DFT results

At the r2SCAN+rVV10 on rescaled rev-vdW-DF2 geometries level, N out-diffusion at the stepped Ru(10-15) surface (9.9 nitrogen adatoms per square nanometer (10 per cell), all left on the surface but the most weakly bound, which reaches its best buried site no deeper than 2.15 Å from its best site 2.15 to 4.3 Å down) (remark: not checked against measurements) shows a zero-point-exclusive overall barrier height of 1.06 eV. At the optB88-vdW on rev-vdW-DF2 geometries level, an ordered monolayer of the silanetriol C10H7F17O3Si (O-H* + R-Si(OH)3 → O-Si(OH)2R* + H2O, R = 1H,1H,2H,2H-perfluorodecyl) on 4H-SiC(0001), with one OH on each top Si atom (3.05 molecules per nm², 1 per cell) (remark: this kind of calculation missed its lab check; on the hexagonally stacked one of this polytype's two terraces; such changes were mostly too negative; the silanes aren't cross-linked; the uncoated slab has two close forms, which differ in work function; the reference surface relaxed to a lower form) shows a coating-induced vacuum level shift without band bending of 1.08 eV. According to rev-vdW-DF2, an ordered monolayer of the carboxylic acid C7H5F9O2 (R-COOH → RCOO* + ½ H2, R = 1H,1H,2H,2H-perfluorohexyl) on Pt(111) (clean surface) (packing density 3.75 molecules/nm², 1 per supercell) (remark: this kind of calculation missed its lab check; such tilts were far too large) has a tail-group tilt (from surface normal) of 36 degrees. According to DFT-HSE06, a pair made of a F substitutional on O and a Sc substitutional on Hf in monoclinic HfO2 [P21/c] (ground-state configuration in each charge state) (remark: the supercell may bias an open shell's anisotropy; not checked against measurements) has a Fermi level above EV at which the stable charge state changes between 0 and -1, for a hydrostatic volume change of -1.5% of 5.724 eV, a Fermi level above EV at which the stable charge state changes between 0 and -1, for a hydrostatic volume change of +1.5% of 5.634 eV, a CTL (0/-1) referenced to the valence band edge, -2% in-plane biaxial strain on (001) of 5.785 eV, a CTL (0/-1) referenced to the valence band edge, +2% in-plane biaxial strain on (001) of 5.576 eV, a thermodynamic transition level ε(0/-1) relative to the valence band maximum, uniaxial stress along [100] giving -1% strain of 5.732 eV and a thermodynamic transition level ε(0/-1) relative to the valence band maximum, uniaxial stress along [100] giving +1% strain of 5.609 eV. At the r2SCAN+rVV10 level, a Pb monomer on Cu(110) shows a shortest adatom–Cu bond length at the global-minimum site of 2.72 Å, an adatom height at the lowest-energy site, relative to the outermost atom of the clean surface of 1.58 Å, a Bader charge in the ground-state adsorption site of 0.23 e and an unsigned Hirshfeld spin moment of the adatom in its ground-state adsorption site of 0.00 μB. According to DFT-r2SCAN, an O atom (bonded to 4 In; 2.82 Å from the defect) at interstitial H (charge -1; as a hydroxyl; nearest metals In at 2.5 Å, In at 2.6 Å, In at 2.6 Å, In at 2.7 Å and In at 3.0 Å) in amorphous In2O3 (remark: not checked against measurements; a learned potential made the glass; it may ionize in a larger cell; metals trap two of the electrons, and in HSE06 such forms are almost never as stable as charge +1; includes a lasting rearrangement of the glass; without the cell's charged background, about 0.2 eV higher per unit of positive charge; with the core hole its sign may differ) has an O 1s XPS binding energy shift (initial-state approximation) referenced to the mean of all O sites in the defect-free film of 0.09 eV and an initial-state O 1s core-level binding energy shift relative to the same atom in the defect-free structure of 0.11 eV. According to r2SCAN+rVV10 with HSE06 band edges, a Ba substitutional on Al in Al4Sb3As [P-43m] (atomically ordered alloy, growth limit most favourable to defect formation, barium and aluminum chemical potentials of -2.43 and -0.35 eV, respectively, measured from the elements) (remark: not converged with the cell's size; not checked against measurements) has a ΔEf(q = +3) with the Fermi energy at the VBM of 3.08 eV, a ΔEf(q = +1) with the Fermi energy at the VBM of 2.74 eV, a ΔEf(q = 0) with the Fermi energy at the VBM of 2.91 eV, a ΔEf(q = -1) with the Fermi energy at the VBM of 3.58 eV and a formation energy with the Fermi level at midgap of 2.87 eV. At the DFT-HSE06 level, an O vacancy with added H and OH near the interface of SiO2 on Si(001) (model 3) (5.6 Å deep in a-SiO2, measured from interface 1) (remark: one site in one model; a lower structure may be missing; not checked against measurements) shows a ΔE of passivation with H2 and O2 molecular references at EF = E_midgap(Si), negative = exothermic of -4.84 eV and a passivation reaction energy (negative if exothermic) from H2O (Fermi level at mid-gap of Si) of -2.22 eV. At the HSE06-D3(BJ)//r2SCAN+rVV10 with a ωB97M-V cluster correction level, the etch step (*Ge)(*GeF)2GeF + H(g) → (*GeF)2GeHF + *Ge• (H• breaking the Ge-Ge back bond) on Ge(110), with one F on each top Ge atom (1.36 nm² cell) (remark: not checked against measurements) shows a reaction energy relative to the separated reactants of -1.32 eV. At the B3LYP-D4/C-PCM level, the second intermediate in the aqueous cleavage of the Al-As bond of Al(OH)2(H2O)-AsH2 (a cluster model of AlAs) by HF (3 further explicit waters, etchant at 1 mol/L, a path on which the metal first binds the new group; at this point: with the bond whole and a new group other than water on the metal) shows an Al(central)–As(leaving) bond length of 2.649 Å, a new Al–F bond length of 1.765 Å and an angle between the newly formed bond and the leaving-group bond of 84 degrees. According to DFT-r2SCAN, an O atom (neighbours Zn at 2.05 Å (which has 4 O), In at 2.08 Å (4 O), In at 2.10 Å (6 O), In at 2.17 Å (5 O); 2.25 Å from the defect) at an O vacancy (charge +2; the missing O was bonded to 1 In and 3 Zn; nearest metals Zn at 1.9 Å, Zn at 2.4 Å, Zn at 2.4 Å, In at 2.6 Å and Zn at 3.1 Å) in a-In–Ga–Zn–O with cation ratio In:Ga:Zn = 2:1:2 (remark: not checked against measurements; a learned potential made the glass; without the cell's charged background, about 0.2 eV higher per unit of positive charge; with the core hole its sign may differ) has an O 1s XPS binding energy shift (initial-state approximation) referenced to the mean of all O sites in the defect-free film of 0.61 eV and an initial-state O 1s core-level binding energy shift relative to the same atom in the defect-free structure of 0.81 eV. According to RPBE at r2SCAN's lattice, a pair made of a C substitutional on As and a Si substitutional on B in cubic BAs [F-43m] (charge 0, C3v symmetry, local vibrational mode: the 2nd highest of 9, 2-fold degenerate) (remark: may lie within the host's longitudinal optical band) has a harmonic vibrational frequency (64-site supercell, single k-point) of 784 cm⁻¹. According to r2SCAN+rVV10 on rev-vdW-DF2 geometries, an ordered monolayer of the sulfonic acid C8H18O3S (R-SO3H → RSO3* + ½ H2, R = octyl) on bare Ir(111) (3.93 molecules per nm², 1 per cell) (remark: not checked against measurements) has a work function Φ of the uncoated substrate of 5.64 eV. At the transition-state theory on RPBE//r2SCAN+rVV10 level, the etch step (*O)3Si(NH2) + HCl(g) → (*O)3SiCl + NH3(g) (HCl replacing NH2) on α-cristobalite SiO2(101) with 4.9 single silanols per nm² (1.63 nm² cell) (remark: r2SCAN+rVV10 missed its lab check on barriers; a higher saddle may lie on the way; the saddle covers only a later part of the step) shows a log10(r/s⁻¹) for barrier crossing per vacant site from the gas at 1 Torr and 25 °C of -6.9, a log10(r/s⁻¹) for barrier crossing per vacant site from the gas at 1 Torr and 250 °C of -2.8, a log10(r/s⁻¹) for barrier crossing per vacant site from the gas at 1 Torr and 600 °C of -0.6, a log10 of the forward rate constant (s⁻¹) at 25 °C, starting from the adsorbed reactant of -2.2, a log10 of the forward rate constant (s⁻¹) at 250 °C, starting from the adsorbed reactant of 4.5 and a log10 of the forward rate constant (s⁻¹) at 600 °C, starting from the adsorbed reactant of 8.2. According to harmonic transition-state theory on rev-vdW-DF2, O2* → 2 O* on Hf/N-terminated HfN(100) (remark: this method missed its lab check on barriers; no saddle was found on the path) has a lg(k_fwd/s⁻¹) at 200 °C of 13.0, a lg(k_fwd/s⁻¹) at 300 °C of 13.1, a lg(k_fwd/s⁻¹) at 400 °C of 13.1, a log₁₀(k_−1/s⁻¹), reverse step, per site with θ = 1 for each reacting adsorbate, T = 300 °C of -14.1 and a log10 of the reaction probability per incident gas molecule at 300 °C of 0.0. According to DFT-r2SCAN, a Ba substitutional on Nb in ferroelectric LiNbO3 has a shortest Ba–O separation, defect charge +3 of 2.58 Å, a Ba off-site displacement, q = +3 of 0.46 Å, a shortest Ba–O separation, defect charge +1 of 2.40 Å, a Ba off-site displacement, q = +1 of 0.48 Å, a shortest Ba–O separation, defect charge -1 of 2.40 Å and a Ba off-site displacement, q = -1 of 0.57 Å. According to DD-RSH-CAM, Si on Se's site in Ge4SeS3 [P-1] (an ordered alloy) (remark: not converged with the cell's size; a charge may not be stable) has a zero-phonon line for electron capture in charge state -1 of 0.89 eV, a Franck–Condon shift for electron capture at charge -1 of 0.24 eV, a mean phonon energy ħω for electron capture at q = -1 of 27 meV, a Huang–Rhys factor S (lower bound, electron capture, q = -1) of 8.7, a classical activation energy for non-radiative electron capture by a centre of charge -1 of 0.45 eV and an Eem (radiative e⁻ capture, initial charge -1) of 0.65 eV. At the harmonic transition-state theory on rev-vdW-DF2 level, Al(C2H5)I2* dissociating to AlI2* + C2H5* on Al/Cu-terminated η2 CuAl(001) in the b < c < a axis convention (remark: this method missed its lab check on barriers) shows a lg(k_fwd/s⁻¹) at 200 °C of 6.5, a lg(k_fwd/s⁻¹) at 300 °C of 7.5, a lg(k_fwd/s⁻¹) at 400 °C of 8.2, a log₁₀(k_−1/s⁻¹), reverse step, per site with θ = 1 for each reacting adsorbate, T = 300 °C of 8.1 and a log10 of the reaction probability per incident gas molecule at 300 °C of 0.0. At the ωB97M-V//ωB97X-D3(BJ) level, the pre-reaction complex of the gas-phase ligand exchange MoOF4 + Zn(C2H5)2 → MoO(C2H5)F3 + Zn(C2H5)F (spin multiplicity 1) (remark: not checked against measurements) shows a ΔH(298 K) relative to separated reactants of -26.6 kJ/mol. At the DFT-r2SCAN level, carbon on the gallium sublattice at the Ga-core Lomer dislocation in GaAs [F-43m] (Burgers vector 1/2⟨110⟩, line along ⟨110⟩, glide plane (001), core structure: 5/7 ring, one defect per 16.0 Å of line) (remark: not checked against measurements; the crystal between the cell's cores is strongly sheared) shows a +1/0 charge-state transition energy in the bulk crystal, away from the dislocation, referenced to the bulk valence band edge of 0.85 eV. According to HSE06-D3(BJ)//r2SCAN+rVV10, the reaction O-H* + SiH(NMe2)3 → O-SiH(NMe2)2* + HNMe2 (first ligand exchange) on hydroxylated anatase TiO2(001) surface with a terminal OH density of 4.7 nm⁻² (slab model with a 1.28 nm² lateral cell) (remark: r2SCAN+rVV10 missed its lab check on barriers; a barrierless path may exist; a higher saddle may lie on the way; a lower path may exist; the saddle covers only a later part of the step; the saddle covers only part of the step) has an energy barrier of the reverse surface reaction, from adsorbed products of 0.49 eV. At the r2SCAN+rVV10 level, the reaction Y-O + HCl → Y-Cl + H-O of one molecule with one Y-O bond in amorphous-phase Y2O3 (at one 2.27 Å bond picked for a low product, with the attacked Y bonded to 7 O, and the leaving O to 4 Y at angles of 93°, 123° and 133° to the bond, before the molecule comes) (remark: a learned potential made the glass) shows a partial charge of the attacked yttrium from Bader analysis of 2.25 e and a Bader charge of the leaving oxygen of -1.45 e. At the HSE06 on r2SCAN geometries level, an O atom (bonded to 2 In and 1 Zn; 2.71 Å from the defect) at an O vacancy holding one H (charge -1; as H on metal; the missing O was bonded to 3 In and 1 Zn; nearest metals In at 2.1 Å, In at 2.1 Å, Zn at 2.2 Å, In at 2.6 Å and Zn at 3.7 Å) in a-In–Ga–Zn–O with cation ratio In:Ga:Zn = 10:1:1 (remark: such values missed their lab check; a learned potential made the glass; it may ionize in a larger cell; metals trap two of the electrons, and in HSE06 such forms are almost never as stable as charge +1) shows a ¹⁷O C_Q of 4.37 MHz. According to r2SCAN ΔSCF on r2SCAN+rVV10 geometries, a surface Zn atom (bonded to 3 O, and to O of the adsorbate; 1.3 Å below the adsorbate-free surface's top heavy atom; one of 2 alike) beside the adsorbed product of the step OH* + tBuOH → OtBu* + H2O on hydroxylated wz-ZnO(0001) (5.6 μ-OH nm⁻²) (adsorbed at an areal density of 0.92/nm²) (remark: the slab has an unscreened polarization field; the product may have lower forms) has a final-state (screening) contribution to the Zn 2p3/2 binding energy shift from the substrate line of 0.07 eV.